First-principles data

Compound & Symmetry & System & Method & Remark & A_iso(¹⁷⁷Hf) [MHz] & Axial part (A∥ − A_iso)/2 of the ¹⁷⁷Hf hyperfine tensor [MHz] \\
\hline
HfO2 & Pca21 & Si on Hf's site next to a vacancy of O, charge +1, spin 1/2, on the O site with 4 Hf at a mean 2.18 Å, about C1 symmetry, nucleus: Hf with 6 O at 2.02 to 2.26 Å, with the most spin & r2SCAN on HSE06 geometries & hardly checked against measurements for such a metal; the electron may be partly the host's own; the orbital term is left out, and may be large; the isotropic part lacks core polarization & 154 & 11.0 \\